1. amorphous SiO₂ with 4.1 Si-CH₃ groups/nm², C atom (in C5H10O2; bonded to 2 O and C, and to C of the surface) of reacted tBuCOOH (turned into C6H13O2 (with CH3 from the slab, on Si)), at a coverage of 0.69/nm²: PBEsol ΔSCF on r2SCAN+rVV10 geometries (remark: not checked against measurements; one small patch, and a learned potential made the glass; other products may be lower) core-level C 1s binding-energy shift (relative to C bonded to 2 O and C in gaseous tBuCOOH) -1.74 eV